Simulation summary

PbCd$_5$Se$_6$ (R3), As dopant on a Se site (As$_\text{Se}$) (site 2 of 4), sublattice concentration 1/24 by r2SCAN+rVV10+SOC (remark: doubtful: it includes the strain energy of another functional's geometry) → substitution energy 1.77 eV
Cu3Au-type TiIr$_3$ by r2SCAN+rVV10 → density of states N(E) averaged over approximately E$_F$ ± 0.4 eV 0.689 states/eV per atom
MgLa$_2$VO$_6$ (R$\bar{3}$) by DFT-HSE06 → mean atomic volume 11.8 Å3/atom
Y$_4$CoAg (C2/c), (110) slab, slab thickness = 13.5 Å by DFT (LDA) (remark: doubtful: it includes the strain energy of another functional's geometry) → E$_{surf}$ 0.99 J/m2
ZrNbMn$_2$ (P4/mmm), (110) slab, slab thickness = 4.3 Å by DFT (LDA) (remark: doubtful: it includes the strain energy of another functional's geometry) → E$_{surf}$ 2.56 J/m2
CaSn$_2$S$_5$ (Pmmn), neutral missing Ca atom (v$_\text{Ca}$), cell size N$_{atoms}$ = 32 by rVV10 → computed occupied-unoccupied gap 0.163 eV
Sc2Zr3Zn2 (R3m), (11-20) surface, 9.5 Å film by r2SCAN+SOC (remark: doubtful: the average over energy may be far from the value at the Fermi level itself, and can even change the other way) → density of states N(E) averaged over approximately E$_F$ ± 0.2 eV 0.982 states/eV per atom
Hf$_3$Si$_2$ (P4/mbm), Au dopant on a Si site (Au$_\text{Si}$), sublattice concentration 1/12 by vdW-DF2 → substitution energy 1.00 eV